DFT results

At the HSE06 on r2SCAN geometries level, a Ga atom (bonded to 5 O at 1.90 to 2.04 Å) in amorphous oxide of In and Ga in the atomic ratio 2:1 (quenched, defect-free, sample ID 2) (remark: such values missed their lab check; a learned potential made the glass) shows a ⁷¹Ga quadrupolar coupling constant C_Q of 19.9 MHz.
At the DFT-r2SCAN level, a Ga atom (bonded to 4 O; 3.29 Å from the defect) at an O vacancy (charge 0; the missing O was bonded to 1 Ga and 2 Zn; nearest metals Zn at 1.6 Å, Ga at 1.6 Å, Zn at 2.2 Å, Zn at 2.6 Å and Ga at 3.3 Å) in amorphous In-Ga-Zn-O (In:Ga:Zn = 1:3:6) (remark: such values missed their lab check; a learned potential made the glass) shows a ⁷¹Ga quadrupolar coupling constant C_Q of 26.1 MHz and a quadrupolar asymmetry parameter η_Q of 0.30.
According to HSE06 on r2SCAN geometries, a Ga atom (bonded to 4 O at 1.81 to 1.87 Å) in amorphous oxide of In and Ga in the atomic ratio 1:1 (quenched, defect-free, sample ID 1) (remark: such values missed their lab check; a learned potential made the glass) has a ⁷¹Ga quadrupolar coupling constant C_Q of 12.9 MHz.
According to LAK on r2SCAN geometries, a Ga atom (bonded to 4 O; 2.78 Å from the defect) at interstitial H (charge -1; as H on metal; nearest metals In at 1.8 Å, Ga at 2.8 Å, In at 3.1 Å, In at 3.1 Å and Zn at 3.2 Å) in amorphous InGaZnO4 of low density (4.75 g/cm³) (remark: such values missed their lab check; a learned potential made the glass; usually not the lowest form at this charge) has a ⁷¹Ga quadrupolar coupling constant C_Q of 6.0 MHz.
According to LAK on r2SCAN geometries, a Ga atom (bonded to 4 O; to 5 O without the defect; 2.20 Å from the defect) at an O vacancy (charge +2; the missing O was bonded to 4 Ga; nearest metals Ga at 1.9 Å, Ga at 2.1 Å, Ga at 2.2 Å, Ga at 2.4 Å and Ga at 3.6 Å) in amorphous oxide of Ga and Zn in the atomic ratio 5:1 (remark: such values missed their lab check; a learned potential made the glass) has a ⁷¹Ga quadrupolar coupling constant C_Q of 23.3 MHz.
According to DFT-r2SCAN, a Ga atom (bonded to 4 O; 3.32 Å from the defect) at an O vacancy holding one H (charge +1; as H on metal; the missing O was bonded to 2 Ga and 2 Zn; nearest metals Ga at 1.8 Å, Zn at 2.1 Å, Ga at 2.4 Å, Zn at 2.6 Å and Ga at 3.4 Å) in amorphous Ga-Zn oxide (Ga:Zn = 2:1) (remark: such values missed their lab check; a learned potential made the glass) has a ⁷¹Ga quadrupolar coupling constant C_Q of 6.4 MHz and a quadrupolar asymmetry parameter η_Q of 0.61.
At the LAK on r2SCAN geometries level, a Ga atom (bonded to 4 O; 2.28 Å from the defect) at interstitial H (charge -1; as H on metal; nearest metals In at 1.7 Å, Zn at 1.9 Å, Ga at 2.3 Å, Ga at 2.9 Å and In at 3.3 Å) in amorphous In-Ga-Zn oxide (In:Ga:Zn = 1:3:2) (remark: such values missed their lab check; a learned potential made the glass; usually not the lowest form at this charge) shows a ⁷¹Ga quadrupolar coupling constant C_Q of 21.6 MHz.
According to r2SCAN with semicore states, a Ga atom (bonded to 4 O at 1.82 to 1.87 Å) (the 2nd highest in coupling of 3 such) in amorphous In-Ga-Zn-O (In:Ga:Zn = 1:1:4) (quenched, defect-free, sample ID 2) (remark: such values missed their lab check; a learned potential made the glass) has a ⁷¹Ga quadrupolar coupling constant C_Q of 17.3 MHz.
At the DFT-r2SCAN level, a Ga atom (bonded to 5 O; 3.54 Å from the defect) at interstitial H (charge -1; as H on metal; nearest metals In at 2.0 Å, Ga at 2.1 Å, In at 2.2 Å, Ga at 2.6 Å and Ga at 3.0 Å) in amorphous In-Ga-Zn-O (In:Ga:Zn = 2:2:1) (remark: such values missed their lab check; a learned potential made the glass; usually not the lowest form at this charge) shows a ⁷¹Ga quadrupolar coupling constant C_Q of -10.6 MHz and a quadrupolar asymmetry parameter η_Q of 0.45.
According to HSE06 on r2SCAN geometries, a Ga atom (bonded to 5 O; 3.92 Å from the defect) at an O vacancy (charge +2; the missing O was bonded to 2 In, 1 Ga and 1 Zn; nearest metals Zn at 2.2 Å, Ga at 2.4 Å, In at 2.4 Å, In at 2.6 Å and Zn at 3.5 Å) in amorphous In-Ga-Zn-O (In:Ga:Zn = 2:1:1) (remark: such values missed their lab check; a learned potential made the glass) has a ⁷¹Ga quadrupolar coupling constant C_Q of 11.9 MHz.
According to LAK on r2SCAN geometries, a Ga atom (bonded to 4 O at 1.78 to 1.88 Å) in amorphous oxide of In and Ga in the atomic ratio 3:1 (quenched, defect-free, sample ID 3) (remark: such values missed their lab check; a learned potential made the glass; the sign means little, as η is near 1) has a ⁷¹Ga quadrupolar coupling constant C_Q of 18.4 MHz.
According to DFT-r2SCAN, a Ga atom (bonded to 4 O; 3.60 Å from the defect) at an O vacancy holding two H (charge +2; as one H on metal and a hydroxyl; the missing O was bonded to 2 Ga and 1 Zn; nearest metals Ga at 1.7 Å, Ga at 2.1 Å, Zn at 2.2 Å, Zn at 3.3 Å and Zn at 3.5 Å) in amorphous oxide of Ga and Zn in the atomic ratio 1:1 (remark: such values missed their lab check; a learned potential made the glass) has a ⁷¹Ga quadrupolar coupling constant C_Q of 12.5 MHz and a quadrupolar asymmetry parameter η_Q of 0.69.